Simulation summary

Within DFT (r2SCAN), Sc6CN2 (C2/m) is found to have a V/N of 16 Å3/atom.
Within r2SCAN+rVV10 with HSE06 band edges, Tb on Te's site in Te2SO7 (Pmn21) (in the growth that favours it most) (remark: The perfect crystal gains by a distortion that a defect or a carrier set off in another calculation, so it is probably unstable at 0 K, and these numbers are for the undistorted form) is found to have a defect formation energy ΔHD,q (q = +1, EF = EV) of 0.58 eV and a defect formation energy ΔHD,q (q = -1, EF = EV) of 2.43 eV.